Simulation summary

Formula & Space group & Method & Formation energy [eV/atom] & measured \\
\hline
Al4 As4 Se1 Zn1 & R3m, no. 160 & r2SCAN meta-GGA & -0.67 & - \\
Cd$_2$SiO$_4$ (cadmium orthosilicate) & Pnma, no. 62 & r2SCAN meta-GGA & -2.03 & - \\
Ba3 O12 Sr1 Ti4 & I4mm, no. 107 & r2SCAN meta-GGA & -3.41 & - \\
alpha-strontium metasilicate & C2/c, no. 15 & HSE06 hybrid DFT & -3.13 & formation enthalpy = -1633.9 kJ/mol (298 K) \\